Q: What does rVV10 give for LuSbBr6 [#5] (remark: doubtful)?
A: The electron band mass is 1.01 m_e.

Task: estimate the PBEsol result for BiGaPt2Zr2 [#122].
Answer: electron band mass 0.82 m_e

Q: What does r2SCAN+rVV10 give for PbB2S2OF2 [#8]?
A: The electron band mass is 1.01 m_e.

Task: estimate the LDA result for MgZrIrTl [F-43m].
Answer: electron band mass 1.07 m_e